DFT results

Calculations on the solute Au on the (111) surface of Ni (Fm-3m) (unreconstructed, with the A step (close-packed, with a square microfacet), on the vicinal (557) surface with terraces 12.0 Å wide, one Au per 7.3 Å of step, with Au in place of a top-layer Ni atom at the step's foot) with RPBE on rescaled PBEsol geometries yield a μ(Au) of 0.0 Bohr magnetons.